Computed values

Calculations on MoO2Cl2 adsorbed on a full inhibitor layer of butanethiol (bound by BuSH + OH* → C4H9S* + H2O; 5.2 per nm²) on amorphous InGaZnO<sub>4</sub> with 6.9 OH per 100 Å² of surface (1.16 nm² cell) with optB88-vdW//r2SCAN+rVV10 (remark: not checked against measurements; one patch of a glass that a learned potential made; the slab has a lower form) yield a ΔE<sub>ads</sub> for the molecularly adsorbed state (negative = stable) of -0.55 eV.
With r2SCAN+rVV10, we obtain for MoOCl<sub>4</sub> on amorphous SiO<sub>2</sub> bearing 4.1 nm⁻² F (coverage 0.69 per nm², intact) (remark: one small patch, and a learned potential made the glass; the surface is metastable, as it has a lower form; at best metastable, as a reacted form is lower in r2SCAN+rVV10) a shortest adsorbate-surface Mo(ads)···O(surf) contact (non-bonded) of 3.41 Å, a largest Δd(Mo-Cl) on adsorption of 0.005 Å and a largest Δd(Mo-O) on adsorption of -0.003 Å.
With RPBE on PBEsol geometries, we obtain for the prismatic edge ⟨a⟩ dislocation in elemental ruthenium (P6<sub>3</sub>/mmc, no. 194) (Burgers vector 1/3⟨11-20⟩, line along [0001], glide plane (1-100), dipole array with cores 21 Å apart) (remark: not checked against measurements) an E/L (core + elastic) of 1.993 eV/Å.